Crystal	Space group	Theory	Bulk modulus K [GPa]	experimental value
arsenopyrite-type RuSbTe	-	r2SCAN+rVV10	123	-
tetragonal In3MgBa	I-4m2, #119	r2SCAN	40	-
tetragonal Zn2Mg	I4_1/amd, #141	r2SCAN	64	Zn2Mg (C14, P63/mmc): bulk modulus = 59.4 GPa
tetragonal PtFeZr4	I422, #97	r2SCAN	124	-
trigonal TaHfN	P3m1, #156	PBEsol	244	-
orthorhombic SnSc2Te4	Pnma, #62	r2SCAN+rVV10	43	-
trigonal V3SCl7	P3m1, #156	r2SCAN+rVV10	26	-
tetragonal AuCuHf	I4mm, #107	r2SCAN	160	-
orthorhombic TeF6	-	r2SCAN+rVV10	14	-
orthorhombic PtHoGe2	Immm, #71	r2SCAN	126	-
orthorhombic CuHf3N	Cmcm, #63	r2SCAN	173	-
tetragonal Pt3Hf2	I4/mmm, #139	r2SCAN	201	-
monoclinic MnCaGe2O6	C2/c, #15	r2SCAN+U	101	-
Sc3AlB4	Pmmm	r2SCAN	146	-
V3W	Fm-3m	r2SCAN	189	-
monoclinic PdCuS2	P2_1/c, #14	r2SCAN	86	-